Computed values

| Formula | Symmetry | Theory | Result |
|---|---|---|---|
| C8H28Cl8N4O2Sn | P-1 | r²SCAN + SOC | hole-band spin splitting 0.00 meV; VB spin-splitting coefficient α 0.00 eV Å; spin-splitting energy ΔE (CB) 0.00 meV; coefficient α of the linear-in-k spin splitting in the conduction band 0.00 eV Å |
| Cu1 Pr1 Se3 Sr1 | Pnma | r²SCAN+rVV10 shifted to the HSE06 gap | n_a(589 nm) 2.88; refractive index at 589 nm for light polarized along b 2.88; c-axis refractive index at 589 nm 2.84 |
| K1 S4 Si1 Yb1 | P21 | HSE | largest sphere-integrated Yb moment magnitude 0.96 μB |
| Ba1 F6 Rb1 | Pm-3 | r²SCAN | F–F nearest-neighbor distance 1.96 angstrom; shortest Ba–F distance 2.75 angstrom; shortest Rb–F distance 3.02 angstrom |
| Ni6SnAs | P4/mmm | r²SCAN | Im ε_inter at ħω = 3 eV 9.5; Im ε_inter at ħω = 5 eV 8.7 |
| TiVCrFe | P4mm | r²SCAN | shortest V–Fe distance 2.54 angstrom; shortest V–Cr distance 2.55 angstrom; shortest Ti–Fe distance 2.62 angstrom |
| Ag6 F12 Ti1 | R-3 | r²SCAN | main component V_zz of the EFG tensor at Ag 2.87 ×10²¹ V/m²; quadrupole asymmetry parameter for silver 0.22; main component V_zz of the EFG tensor at Ti 0.82 ×10²¹ V/m²; quadrupole asymmetry parameter for titanium 0.00; Ti quadrupolar coupling constant C_Q (absolute value) 4.90 MHz; Ti NQR frequency ν_NQR (highest line) 1.05 MHz |
| NaHgAlCl6 | C2 | r²SCAN+rVV10 | E_form -1.54 eV atom⁻¹ |
| La1 Mn1 N4 Zr2 | Cmcm | r²SCAN | Mn quadrupolar coupling constant C_Q (absolute value) 12.4 MHz; Mn NQR frequency ν_NQR (highest line) 3.63 MHz; main component V_zz of the EFG tensor at Zr -2.91 ×10²¹ V/m²; quadrupole asymmetry parameter for zirconium 0.70; Zr quadrupolar coupling constant C_Q (absolute value) 12.4 MHz; Zr NQR frequency ν_NQR (highest line) 3.45 MHz |
| Ca1 N2 Ti1 | Pmmn | r²SCAN | electron band mass 0.36 m₀ |
| BaFe2O4 | Cmc21 | r²SCAN+U | single-crystal elastic constant C11 101 GPa; single-crystal elastic constant C12 50.7 GPa; single-crystal elastic constant C13 38.4 GPa; single-crystal elastic constant C22 140 GPa; single-crystal elastic constant C23 70.3 GPa; single-crystal elastic constant C33 118 GPa |
| Ba1 Co1 S3 U1 | Cmcm | r²SCAN | shortest Co–S distance 2.32 angstrom; shortest U–S distance 2.71 angstrom; shortest Ba–S distance 3.16 angstrom |
| As1 S2 Sc4 | Cmcm | r²SCAN | n(Sc 3d) per atom summed over filled states 2.0; occupied Sc 3d band center relative to the Fermi level -2.53 eV; n(As 4s) per atom summed over filled states 1.6; occupied As 4s band center relative to the Fermi level -11.55 eV; n(As 4p) per atom summed over filled states 4.1; occupied As 4p band center relative to the Fermi level -3.48 eV |
| BaTiGeO5 | C2/c | r²SCAN | energy above the ground-state hull 33 meV/atom; E_coh per atom 5.90 eV atom⁻¹; mass density 5.15 g/cm³ |
| Y2AgGa2 | P4/mbm | r²SCAN | electronic density of states at the Fermi level N(E_F) 0.66 per eV per atom |
| HfPTe | Immm | r²SCAN | E_form -0.96 eV atom⁻¹ |
| Cr1 Mn2 Se6 V1 | R3 | r²SCAN | total magnetic moment per atom 1.30 Bohr magnetons per atom |
| Co1 Sc4 Zr1 | P4/mmm | r²SCAN | Co quadrupolar coupling constant C_Q (absolute value) 9.73 MHz; Co NQR frequency ν_NQR (highest line) 2.08 MHz |
| Sc2NpPuO8 | Cmmm | HSE | calculated direct band gap 2.74 eV |
| Sr2MgMoN4 | Pmmn | r²SCAN | electron effective mass for density of states calculations 1.4 m₀; conduction band effective density of states N_c at 300 K 4.4e+19 cm⁻³; CB1–CB2 separation 0.51 eV; m_h 2.2 m₀; m_dh* 4.3 m₀; effective density of states in the valence band at 300 K 2.3e+20 cm⁻³ |
| Ga4 Ir2 La1 Y1 | Amm2 | r²SCAN | orbital-resolved DOS at E_F for La 5d (eV⁻¹ per La atom) 0.90; orbital-resolved DOS at E_F for La 4f (eV⁻¹ per La atom) 0.074; orbital-resolved DOS at E_F for Y 4d (eV⁻¹ per Y atom) 0.87; orbital-resolved DOS at E_F for Ir 5d (eV⁻¹ per Ir atom) 0.45; orbital-resolved DOS at E_F for Ga 4s (eV⁻¹ per Ga atom) 0.052; orbital-resolved DOS at E_F for Ga 4p (eV⁻¹ per Ga atom) 0.46 |
| La3Ni7Au2 | R-3m | r²SCAN | reflection dip wavelength λ_dip 400 nm; reflectivity at the dip 51 % |
| C1 Nb1 Se2 V1 | P3m1 | r²SCAN+rVV10 | ħω_p 2.41 eV; Fermi velocity v_F (rms) 4.16 ×10⁵ m/s; bulk resistivity × electron mean free path 36.9 ×10⁻¹⁶ Ω m²; ω_p,min 0.66 eV; Drude plasma energy (maximum over directions) 2.91 eV; figure of merit ρλ along the optimal transport axis 25.3 ×10⁻¹⁶ Ω m² |
| C2H6Br2S | P21/c | r²SCAN+rVV10 | mean Bader atomic volume of carbon 10.9 Å^3; mean Bader atomic volume of hydrogen 6.0 Å^3; mean Bader atomic volume of sulfur 20.9 Å^3; mean Bader atomic volume of bromine 35.4 Å^3 |
| Mg8Pt6Sb | R-3 | r²SCAN | R(450 nm) 54 %; R(550 nm) 59 %; R(633 nm) 62 %; R(650 nm) 63 % |
| Hf1 Mn2 Te4 | C2/m | r²SCAN+rVV10 | abs(m_spin) on Mn (SOC) 4.29 μB |
| Co2RhTa4Se12 | C2/m | r²SCAN+rVV10 | ħω_p 1.80 eV; Fermi velocity v_F (rms) 4.23 ×10⁵ m/s; bulk resistivity × electron mean free path 71.2 ×10⁻¹⁶ Ω m²; ω_p,min 0.41 eV; Drude plasma energy (maximum over directions) 3.06 eV; figure of merit ρλ along the optimal transport axis 25.5 ×10⁻¹⁶ Ω m² |
| Ir1 Ta1 Ti2 | P42/mmc | r²SCAN | Im ε_inter at ħω = 3 eV 14; Im ε_inter at ħω = 5 eV 12 |
| Zr2PN | P63/mmc | r²SCAN | unscreened plasma energy of the conduction electrons 2.92 eV; unscreened plasma energy (minimum over polarisation directions) 2.43 eV; lowest plasmon excitation energy 17.88 eV; percentage of solar radiation absorbed by an opaque slab 43 %; visible light transmittance of a 10 nm film 25 %; spectral width of the hyperbolic regime 0.00 eV |
| Nb3V2B6 | Cmmm | r²SCAN | orbital-resolved DOS at E_F for Nb 4d (eV⁻¹ per Nb atom) 0.44; orbital-resolved DOS at E_F for V 3d (eV⁻¹ per V atom) 0.83; orbital-resolved DOS at E_F for B 2p (eV⁻¹ per B atom) 0.058 |
| Fe1 Ir1 | Cm | r²SCAN | ħω_p 3.27 eV; Fermi velocity v_F (rms) 2.75 ×10⁵ m/s; bulk resistivity × electron mean free path 13.8 ×10⁻¹⁶ Ω m²; ω_p,min 1.79 eV; Drude plasma energy (maximum over directions) 4.67 eV; figure of merit ρλ along the optimal transport axis 6.72 ×10⁻¹⁶ Ω m² |
| Co1 Cr1 Mn1 Si1 | F-43m | r²SCAN | mean Bader effective charge Q_B of Cr 0.41 e; mean Bader effective charge Q_B of Mn 0.40 e; mean Bader effective charge Q_B of Co -0.39 e; mean Bader effective charge Q_B of Si -0.41 e |